Calculated properties

Crystal; System; Method; Remark; Al 2p3/2 binding energy shift relative to the substrate peak [eV]
AlN(0001), with three F for every four top Al atoms; "surface Al atom (bonded to 3 N; 1.9 Å below the adsorbate-free surface's top heavy atom) beside intact adsorbed ZnEt2, coverage 1.00 per nm²"; HSE06 ΔSCF on r2SCAN+rVV10 geometries; "its lab check passed, but had no case like this; the slab has an unscreened polarization field; the slab's own field lowers the top's lines by roughly 0.55 eV against the substrate's; at best metastable, as a reacted form is lower; a bond of the surface opens"; 0.75
Al₂O₃ (amorphous, bare surface); Al atom (bonded to 3 Cl, and to 2 O of the surface) of intact adsorbed AlCl3, coverage 0.90 per nm²; PBEsol ΔSCF on r2SCAN+rVV10 geometries; "its lab check passed, but had no case like this; one small patch, and a learned potential made the glass; partly dissociated, with a bond stretched by over 18%; a bond of the surface opens"; 1.08